Task: estimate the r2SCAN+rVV10//rev-vdW-DF2 result for the reaction N2* → 2 N* on Rh(111) precovered with 6.0 N per nm² (1.01 nm² cell) (remark: not checked against measurements; the layer rearranges into a lower form than its reference; the layer has a lower arrangement that the search missed; the slab's lower magnetic state isn't used).
Answer: reaction energy with each species adsorbed separately 1.12 eV

Task: estimate the RPBE//rev-vdW-DF2 result for the surface reaction N2H4(ads) → 2 NH2(ads) on Ru(0001) with 1.9 preadsorbed Cp ligands per nm² (1.59 nm² cell) (remark: not checked against measurements).
Answer: reaction energy with each species adsorbed separately -1.83 eV